Q: What does BEEF-vdW give for a (110) slab of TiMn2Sb (Fm-3m) (6.4 Å film) (remark: doubtful)?
A: The density of states within about 0.2 eV of the Fermi energy is 0.799 states/eV per atom, the electron spin polarization in an energy window around EF is -35.95 % and the largest on-site spin moment is 2.483 μ_B.